Task: estimate the LAK on r2SCAN geometries result for an H atom (neighbours Ga at 1.63 Å (which has 3 O), Zn at 2.02 Å (4 O), In at 2.19 Å (5 O); nearest O at 2.54 and 2.63 Å) at an O vacancy holding one H (charge 0; as H on metal; the missing O was bonded to 2 In, 1 Ga and 1 Zn; nearest metals Ga at 1.8 Å, Zn at 1.8 Å, In at 2.3 Å, In at 3.5 Å and In at 3.6 Å) in non-crystalline InGaZnO₄ formed by cooling at 270 kelvin per picosecond (remark: a learned potential made the glass; this form is never the stable one in HSE06).
Answer: s contribution to the local spin moment in the PAW sphere 0.002 electrons